When Au2Si [Pna21, orthorhombic] is calculated with DFT-HSE06, the calculated band gap is 0.00 eV.

When La2Ga3Al5 [P-4m2] is calculated with DFT-r2SCAN, the calculated band gap is 0.00 eV.

We ran DFT-HSE06 on MgSiSe3 [P21/c, monoclinic] and found that its calculated band gap is 2.77 eV.

We ran DFT-HSE06 on C8H12BrNO3 [P1, triclinic] and found that its calculated band gap is 4.54 eV.